Computed values

| crystal | system | theory | remark | result |
|---|---|---|---|---|
| silicon-I | Re interstitial defect, charge +1, atom: Si with 4 Si at 2.34 to 2.40 Å and 1 Re at 2.43 Å, 2.4 Å from the defect | HSE06 ΔSCF on r2SCAN geometries | such values missed their lab check; one k-point can split like atoms by about 0.3 eV; the frozen core may make Si's shifts 10 to 20% too large | ΔEB(Si 2p) relative to the perfect crystal 0.75 eV |
| amorphous Al2O3 on amorphous SiO2 | Si atom (bonded to 3 O at 1.57 to 1.63 Å and 1 F at 1.63 Å; bonded to the added F; 0.1 Å into the amorphous Al2O3 from the interface) at an O vacancy with added F (charge +1; 0.3 Å into the amorphous Al2O3 from the interface) in a stack | HSE06 ΔSCF | atoms' shifts narrowly missed their lab check; one small model of the interface; includes a wider rearrangement of the stack; the frozen core made Si's shifts 12% too large in test molecules | Si 2p core-level shift (CLS) referenced to the same atom in the defect-free cell 2.08 eV |
| SiO2 on Si(001) (model 3) | Si atom (bonded to 1 P at 2.30 Å and 3 Si at 2.36 to 2.41 Å; bonded to the added P; 2.1 Å into the Si from the interface) at a Si dangling bond (backed by three Si, a centre of the Pb family) with P in place of the Si (charge 0; 0.8 Å into the Si from the interface) in a stack | PBEsol ΔSCF on HSE06 geometries | atoms' shifts narrowly missed their lab check; one small model of the interface; the frozen core made Si's shifts 12% too large in test molecules | Si 2p core-level shift relative to the mean binding energy inside defect-free Si 0.28 eV; initial-state term of the Si 2p XPS chemical shift, measured from the mean peak position within the Si layer of the defect-free model 0.21 eV; Si 2p final-state shift, referenced to the mean peak position in the interior of the pristine Si 0.07 eV |
| Ru(0001)–amorphous SiO2–Ru(0001) junction with O added at an areal density of 1.1 nm⁻² | Si atom (bonded to 3 O at 1.63 to 1.67 Å and 1 Si at 2.49 Å; 1.3 Å from the defect's centre; 4.4 Å into the amorphous SiO2 from the electrode's outer plane) at an O vacancy (3.8 Å into the amorphous SiO2 from the electrode's outer plane) in a stack | PBEsol ΔSCF on r2SCAN geometries | atoms' shifts narrowly missed their lab check; one small model of the interface; the frozen core made Si's shifts 12% too large in test molecules | Si 2p core-level shift (CLS) referenced to the same atom in the defect-free cell -0.84 eV; initial-state term of ΔEB(Si 2p) relative to the same atom in the defect-free model -0.03 eV; final-state contribution to the Si 2p core-level shift relative to the same atom without the defect -0.81 eV |